PBE predicts that the (100) surface of α-PbO2-type GeO2 (Pbcn) (6.6 Å film) has a surface energy γ of 1.30 J m⁻².
PBE predicts that the lithium iodide (110) surface (Fm-3m) (12.8 Å thick film) has an electron affinity (EA) of 2.15 eV. Measurements on LiI (Fm-3m) find an electron affinity of 1.4 eV.
r2SCAN gives the silicon dioxide (010) surface (Cc) (8.7 Å thick film) an electron affinity (EA) of 4.34 eV. In the lab, SiO2 (amorphous) shows an electron affinity of 0.9 eV (300 K, approximate).
r2SCAN gives the (111) surface of Al (Fm-3m) (14.0 Å film) a D(E) averaged from about 0.2 eV below to about 0.2 eV above EF of 0.424 states/eV per atom.
PBE gives the CoNiRu (11-20) surface (P3m1) (3.9 Å thick film) a work function Φ of 4.38 eV.
LAK predicts that the (001) surface of α-PbO2-type SnO2 (Pbcn) (10.5 Å film) has an electron affinity (EA) of 6.43 eV. When SnO2 (P42/mnm) is measured, the electron affinity is 4.3 eV.
PBE predicts that the Sn_As defect (site 1 of 3) in ordered AlP0.2As0.6Sb0.2 (R3m) (1 in every 12 substituted) (remark: doubtful) has a net spin magnetization integrated over the cell of 0.078 Bohr magnetons and a maximum spin magnetic moment on a single atom of 0.025 Bohr magnetons.
AM05 gives CdHfO6SnZn (R3) (remark: doubtful: it includes the strain energy of another functional's geometry) a ΔE_mix vs. R3 Zn2HfSnO6 and R3 Cd2HfSnO6 of 14.62 meV atom⁻¹.